Calculated properties

Crystal & Symmetry & System & Theory & Remark & Result \\
\hline
BaSrNiMoO6 & F-43m & - & DFT-PBEsol & doubtful & electron band mass 0.58 m0 \\
VCr$_{3}$Pt$_{12}$ & #229 & - & DFT-PBEsol & - & average DOS within approximately ±0.4 eV of the Fermi level 1.008 states/eV per atom; degree of spin polarisation around E$_{F}$ 54.28 %; maximum site-projected spin moment 2.787 μ_B; magnetocrystalline anisotropy energy (positive for an easy axis) 0.000 meV/atom; uniaxial magnetocrystalline anisotropy constant K$_{u}$ (positive for easy axis) 0.000 MJ/m³; orbital magnetic moment μ$_{L}$ of the most magnetic species 0.126 μ_B \\
ScCuSnS$_{3}$ & #36 & - & DFT-PBEsol & - & directionally averaged hole effective mass (harmonic mean) 0.719 m0; VRH shear modulus G 34.62 GPa; VRH-averaged elastic modulus E 80.13 GPa; polycrystalline Poisson's ratio ν (Hill average) 0.157; longitudinal sound velocity v$_{l}$ (polycrystalline) 4.270 km/s \\
LiSbS & #11 & Se on the S site (Se$_\text{S}$), site fraction 1/8 & DFT-PBEsol & - & substitutional energy 0.3 eV \\
Ta$_{4}$WC$_{2}$N$_{3}$ & #156 & neutral N vacancy defect (Vac$_\text{N}$) (site 3 of 3), 40-atom simulation cell, with respect to the elemental phases & DFT (r2SCAN) & - & formation energy E$_{f}$ 4.6 eV \\
HfPdCu & - & (110)-oriented film, thickness ~7 Å, Zn replacing the outermost Cu atoms & hybrid DFT (HSE06) & - & average DOS within approximately ±0.2 eV of the Fermi level 0.421 states/eV per atom \\
LaNiP & #194 & - & DFT (r2SCAN) & - & average DOS within approximately ±0.4 eV of the Fermi level 0.518 states/eV per atom \\
AgBi$_{2}$O$_{3}$F(0 1 0) & #11 & 5.3 Å slab & DFT-PBEsol & - & γ$_{surf}$ 0.5 J/m^2 \\